rock-salt calcium sulfide in Fm-3m, cubic by r²SCAN => formation energy -2.5 eV per atom; vs observed: formation enthalpy -473.2 kJ/mol (298 K)
Os5GaAl7 in I4mm by r²SCAN => volume 14 Å³ per atom
Sc4C3 in R-3m by HSE => calculated band gap 0.2 eV
platinum gallium silicide Pt$_5$Ga$_2$Si$_8$ in I4/m, tetragonal by r²SCAN => shear modulus 38 GPa, Young's modulus 106 GPa
LuTi2N2 in Immm, dilute Cu solute by GGA-PBEsol => heat of solution of Cu 3.08 eV, heat of solution of Cu at saturation 3.36 eV, change of volume by one atom of Cu -0.8 Å³, excess of the heat at saturation over that from the element 0.27 eV
calcium nickel iron oxide Ca$_9$Ni$_8$FeO$_{18}$ in C2/m, monoclinic, neutral V$_\text{Ni}$, Ni-rich by r²SCAN+U => formation energy 1.6 eV
Ba2Zr2Ru7 in P-3m1 by r²SCAN => density 7.83 g/cm³, cohesive energy 5.40 eV/atom
calcium nickel oxide CaNi$_2$O$_4$ in Cmcm, orthorhombic by r²SCAN => formation energy -1.7 eV per atom
intermetallic Fe$_7$Au$_2$Al in Pmma, orthorhombic by r²SCAN => density 10.22 g/cm³, energy above competing phases 49 meV/atom, cohesive energy 4.36 eV/atom, states at Fermi level 0.71 per eV per atom
lithium thallium titanium selenide Li$_3$TlTiSe$_4$ in Pnma, orthorhombic, (101) surface plane by r²SCAN+rVV10 (remark: perhaps lowered by a distortion) => surface energy 0.4 J/m²
hafnium titanium ruthenium germanide HfTiRu$_4$Ge$_2$ in R-3m, rhombohedral, (0001) surface plane by r²SCAN (remark: may be polar) => surface energy 2.7 J/m²
Cu2HfI6 in P1 by r²SCAN+D4 => shear modulus 7 GPa, Young's modulus 17 GPa
ZnBeO2 in Pna21, (100) surface by r²SCAN => surface energy 1.2 J/m²
intermetallic CrAu$_4$Al in Pmmm, orthorhombic by r²SCAN => volume 17 Å³ per atom
cesium scandium sulfide CsSc$_4$S$_6$ in P2/m, monoclinic by r²SCAN => volume 25 Å³ per atom
copper oxide Cu$_3$O$_4$ in Cmmm, orthorhombic, (310) surface plane by r²SCAN+U+rVV10 => surface energy 0.8 J/m²
silver mercury tin sulfide Ag$_2$HgSnS$_4$ in I-42m, tetragonal by r²SCAN => calculated least direct gap 0.29 eV; vs observed: Ag2HgSnS4 (wurtzite-stannite, Pmn21): band gap 1.32 eV
lanthanum platinum oxide La$_4$Pt$_6$O$_{19}$ in I23, cubic, (321) surface plane by r²SCAN => surface energy 1.6 J/m²
CuIn2PS2 in I-4m2 by r²SCAN => bulk modulus 71 GPa
thorium gold hydride ThAuH in Cmcm, orthorhombic, (041) surface plane by r²SCAN => work function 3.5 eV
Bi$_{12}$RhTa$_2$ReO$_{28}$ in P1, triclinic by HSE => formation energy -1.5 eV per atom
magnesium nitride in R-3c, rhombohedral by r²SCAN => volume 12 Å³ per atom
manganese vanadium nitride Mn$_4$VN$_5$ in I4/mmm, tetragonal by r²SCAN => volume 9 Å³ per atom
rubidium potassium silicide RbKSi$_2$ in P23, cubic by r²SCAN => density 2.26 g/cm³, energy above competing phases 4 meV/atom, cohesive energy 2.87 eV/atom